Simulation summary

At the PBE0-D3(BJ)//ωB97X-D3(BJ) level, the gas-phase ligand exchange Sc(MeCp)3 + AlCl3 → Sc(MeCp)2Cl + Al(MeCp)Cl2 (remark: not checked against measurements) shows a transition-state enthalpy at 298 K (relative to the separated reactants, singlet path, step 1 of 2) of -97.6 kJ/mol.
At the r²SCAN-D4//ωB97X-D3(BJ) level, the gas-phase ligand exchange Ru(dmpd)2 + AlCl3 → Ru(dmpd)Cl + Al(dmpd)Cl2 (dmpd: 2,4-dimethylpentadienyl) (remark: not checked against measurements) shows a transition-state enthalpy at 298 K (relative to the separated reactants, singlet path, step 1 of 2) of -27.6 kJ/mol.
At the PW6B95-D3(BJ)//ωB97X-D3(BJ) level, the gas-phase silylation Rh(acac)(cod) + SiHCl3 → Rh(SiCl3)(cod) + Hacac (Hacac: acetylacetone (enol), acac: acetylacetonate, cod: 1,5-cyclooctadiene) (remark: not checked against measurements) shows a transition-state enthalpy at 298 K (relative to the separated reactants, singlet path, step 1 of 2) of 20.9 kJ/mol.
At the r²SCAN-D4//ωB97X-D3(BJ) level, the metathesis reaction IrCl3 + SiH2Cl2 → IrHCl2 + SiHCl3 in the gas phase (remark: not checked against measurements; strong spin-orbit coupling is left out) shows a transition-state enthalpy at 298 K (relative to the separated reactants, triplet path, step 2 of 2) of -98.5 kJ/mol.